* CrVAs2Cl2 (space group P-6m2), +1% uniaxial strain along [11-20], other dimensions held: rev-vdW-DF2 (remark: doubtful) net magnetic moment 0.1 μB/atom